First-principles data

Q: What does DFT-HSE06 give for AgAuSn4 [P4/mmm]?
A: The lowest zone-center optical phonon frequency (negative if imaginary) is 30.95 1/cm.

Q: What does DFT-r2SCAN give for NiSbTe [Pmn21]?
A: The electronic DOS in a window of about ±0.2 eV centered on the Fermi energy is 0.553 states/eV per atom, the Drude plasma energy ħω_p averaged over directions is 4.385 eV and the ρ0λ averaged over transport directions is 14.41 10⁻¹⁶ Ω m².